Computed values

Within r2SCAN meta-GGA, monoclinic Y2CuS4 (space group P21/c) is found to have an energy separation between the two highest valence bands of 0.00 eV.
C10H12S3 (space group C2/m) was studied in r2SCAN+rVV10, where its energy separation between the two highest valence bands equals 0.01 eV.